pyrite-type SiN2 (-1.2% uniaxial strain along [001]) was studied in GFN1-xTB (tight binding), where its strain-induced change in total energy equals 2.353 meV per atom and its uniaxial stress σ (positive in tension) equals -8.270 GPa. In2Ga3P4Sb in Cm (+1.2% uniaxial strain along [010]) was studied in PET-OMat-S (machine-learned potential), where its strain-induced change in total energy equals 0.939 meV per atom and its uniaxial stress σ (positive in tension) equals 1.025 GPa. Within PET-MAD-S 1.6 (machine-learned potential), Si-III (+3.6% uniaxial strain along [001], other dimensions held) is found to have a strain-induced change in total energy of 12.25 meV per atom and a uniaxial stress σ (positive in tension) of 5.855 GPa. trigonal In3NP2 in P3m1, trigonal (-0.8% biaxial strain in the (0001) plane) was studied in GGA-PBEsol, where its strain-induced change in total energy equals 1.386 meV per atom and its average of the two in-plane principal stresses (tension taken as positive) equals -1.178 GPa. Within PET-OMAD-S (machine-learned potential), tetragonal HfCuIr2Co2Al2 in P-4m2, tetragonal (+1.5% biaxial strain in the (001) plane) is found to have a strain-induced change in total energy of 3.675 meV per atom and an average of the two in-plane principal stresses (tension taken as positive) of 3.083 GPa. Within MS-B86bl, tetragonal Hg2PoTe in P4/mmm, tetragonal (+3% uniaxial strain along [110]) (remark: doubtful) is found to have a strain-induced change in total energy of 5.842 meV per atom. trigonal Ga4P2AsSb in P3m1, trigonal (+3% biaxial strain in the (0001) plane) was studied in SevenNet-l3i5 (machine-learned potential), where its strain-induced change in total energy equals 14.92 meV per atom and its average of the two in-plane principal stresses (tension taken as positive) equals 3.208 GPa. LiNbO3-type ZnTiO3 in R3c (+0.75% shear strain between [0001] and [1-100]) was studied in MACE-MPA-0 (machine-learned potential), where its strain-induced change in total energy equals 0.101 meV per atom and its shearing stress equals 0.406 GPa. Within rev-vdW-DF2, monoclinic SnGeSSe in P2_1/m, monoclinic (-1% biaxial strain in the (001) plane) is found to have a strain-induced change in total energy of 1.606 meV per atom and an average of the two in-plane principal stresses (tension taken as positive) of -0.961 GPa. Within r²SCAN, triclinic CuAgAl2Te4 in P1, triclinic (+2% biaxial strain in the (001) plane) is found to have a strain-induced change in total energy of 6.063 meV per atom and an average of the two in-plane principal stresses (tension taken as positive) of 1.661 GPa. Within r²SCAN, monoclinic ZrO2 in P2_1/c, monoclinic (-4.5% uniaxial strain along [001]) is found to have a strain-induced change in total energy of 12.54 meV per atom and a uniaxial stress σ (positive in tension) of -7.133 GPa. Pb2SnS3 in Pmmn (+1% biaxial strain in the (001) plane, other dimensions held) was studied in LDA, where its strain-induced change in total energy equals 2.673 meV per atom and its average of the two in-plane principal stresses (tension taken as positive) equals 1.663 GPa. trigonal In2Al4P5Sb in P3m1, trigonal (+1.5% biaxial strain in the (10-10) plane, other dimensions held) was studied in PET-MAD-S 1.6 (machine-learned potential), where its strain-induced change in total energy equals 5.449 meV per atom and its average of the two in-plane principal stresses (tension taken as positive) equals 2.382 GPa. wurtzite CdSe (+4.5% shear strain between [11-20] and [0001]) was studied in Stillinger-Weber (force field), where its strain-induced change in total energy equals 5.050 meV per atom and its shearing stress equals 1.295 GPa. Within PET-OMat-S+D3(BJ) (machine-learned potential), monoclinic C12H8AuN5O3 in C2, monoclinic (+0.75% biaxial strain in the (001) plane) is found to have a strain-induced change in total energy of 0.109 meV per atom and an average of the two in-plane principal stresses (tension taken as positive) of 0.220 GPa. tetragonal Y5Cu4Ga in P4/mmm, tetragonal (+1.2% uniaxial strain along [001]) was studied in GGA-PBEsol (remark: doubtful), where its strain-induced change in total energy equals 0.957 meV per atom. Within GFN1-xTB (tight binding), monoclinic In2Ga3P4As in Cm, monoclinic (+2% uniaxial strain along [100], other dimensions held) is found to have a strain-induced change in total energy of 3.609 meV per atom and a uniaxial stress σ (positive in tension) of 2.396 GPa. rhombohedral Bi2Se3 in R-3m, rhombohedral (-1% uniaxial strain along [11-20]) was studied in PET-OMat-S+D3(BJ) (machine-learned potential), where its strain-induced change in total energy equals 0.398 meV per atom and its uniaxial stress σ (positive in tension) equals -0.474 GPa. zinc-blende MgSe in F-43m (-3% biaxial strain in the (001) plane) was studied in LDA, where its strain-induced change in total energy equals 6.688 meV per atom and its average of the two in-plane principal stresses (tension taken as positive) equals -1.471 GPa. MgSnP2O8 in C2/m (-1% biaxial strain in the (010) plane) was studied in GGA-PBEsol, where its strain-induced change in total energy equals 1.295 meV per atom and its average of the two in-plane principal stresses (tension taken as positive) equals -1.425 GPa. Within LDA, L10 NiPt in P4/mmm, tetragonal (-1.2% biaxial strain in the (100) plane) (remark: doubtful) is found to have a strain-induced change in total energy of 4.824 meV per atom and an average of the two in-plane principal stresses (tension taken as positive) of -4.895 GPa. monoclinic Ba2PbZr3O9 in C2, monoclinic (+3.6% biaxial strain in the (100) plane, other dimensions held) was studied in PET-OMat-S+D3(BJ) (machine-learned potential), where its strain-induced change in total energy equals 34.18 meV per atom and its average of the two in-plane principal stresses (tension taken as positive) equals 9.063 GPa. monoclinic PtPd2Zn6 in C2/m, monoclinic (-1.5% biaxial strain in the (001) plane) was studied in SevenNet-l3i5 (machine-learned potential), where its strain-induced change in total energy equals 2.005 meV per atom and its average of the two in-plane principal stresses (tension taken as positive) equals -1.468 GPa. orthorhombic ordered In0.75Ga0.25As in Amm2, orthorhombic (+3% biaxial strain in the (001) plane) was studied in r²SCAN, where its strain-induced change in total energy equals 15.18 meV per atom and its average of the two in-plane principal stresses (tension taken as positive) equals 2.759 GPa. orthorhombic Fe14AlSn in Cmmm, orthorhombic (-2% biaxial strain in the (010) plane) was studied in CHGNet 0.3.0 (machine-learned potential), where its strain-induced change in total energy equals 7.154 meV per atom and its average of the two in-plane principal stresses (tension taken as positive) equals -4.759 GPa. Within HSEsol, phi-AgIn2 (+1% uniaxial strain along [110]) (remark: doubtful: the k-mesh, or the interpolation on it, may be too coarse) is found to have a strain-induced change in total energy of 0.017 meV per atom and a uniaxial stress σ (positive in tension) of -0.115 GPa. Within SCAN+rVV10, Ti3AlN in Pm-3m (-3% biaxial strain in the (111) plane) is found to have a strain-induced change in total energy of 13.85 meV per atom and an average of the two in-plane principal stresses (tension taken as positive) of -6.588 GPa. Within r²SCAN, tetragonal Ba2CoAuN in P4/mmm, tetragonal (-1% biaxial strain in the (001) plane) (remark: doubtful) is found to have a strain-induced change in total energy of 2.303 meV per atom. Within GFN1-xTB (tight binding), monoclinic Zr2NiS4 in Cm, monoclinic (-1.5% uniaxial strain along [010]) (remark: doubtful: it relaxed to a cell whose proportions differ from the given one's by over 8%) is found to have a strain-induced change in total energy of 0.897 meV per atom and a uniaxial stress σ (positive in tension) of -0.870 GPa. Within MACE-MPA-0 (machine-learned potential), WPd2Pt in I4/mmm (+3% biaxial strain in the (001) plane) is found to have a strain-induced change in total energy of 25.32 meV per atom and an average of the two in-plane principal stresses (tension taken as positive) of 7.969 GPa. monoclinic CoPtIr2Ge2Si6 in Pm, monoclinic (-2% biaxial strain in the (001) plane) was studied in MACE-MPA-0 (machine-learned potential), where its strain-induced change in total energy equals 5.942 meV per atom and its average of the two in-plane principal stresses (tension taken as positive) equals -3.032 GPa. cubic Cu7Cd in Fm-3m, cubic (+0.75% uniaxial strain along [001]) was studied in GFN1-xTB (tight binding), where its strain-induced change in total energy equals -0.055 meV per atom and its uniaxial stress σ (positive in tension) equals -0.068 GPa.